Computed values

formula, space group, functional, remark, energy of formation [eV per atom]
BaIn₂Ir₄Sn₄, No. 121, optPBE-vdW, doubtful: it includes the strain energy of another functional's geometry, -0.4
CsSrSbBr₆, No. 149, PET-MAD-S 1.6 (machine-learned potential), -, -1.7
Ni8CuRhAl10, I4/mmm, PBEsol, -, -0.7
YLu₇C₃N, No. 8, r2SCAN, -, -0.7
Hf₁₀Zn₄AlGa, No. 65, OFR2, doubtful: it includes the strain energy of another functional's geometry, -0.2
Ta₃Nb₉Cr₄, No. 221, PET-OMat-S (machine-learned potential), -, 0.1
SrCuGa2Al, I-4m2, HSE06, doubtful: it includes the strain energy of another functional's geometry, -0.4
LuScMn2Fe2C4, C2, MACE-MPA-0 (machine-learned potential), -, -0.3